{"formula": "amorphous SiO2 surface bearing 4.1 OH groups per nm²", "case": "reaction O-H* + Co(iPr-amd)2 → O-Co(iPr-amd)* + HiPr-amd (Co(iPr-amd)2 = bis(N,N'-diisopropylacetamidinato)cobalt) at a full inhibitor layer of (dimethylamino)trimethylsilane (bound by SiMe3(NMe2) + H* → SiC3H9* + C2H7N; 2.8 per nm²), 1.45 nm² cell", "xc": "rev-vdW-DF2//r2SCAN+rVV10", "remark": "not checked against measurements; one patch of a glass that a learned potential made; the slab has a lower form", "reaction energy (from the separated reactants to the separated products) [eV]": 1.00}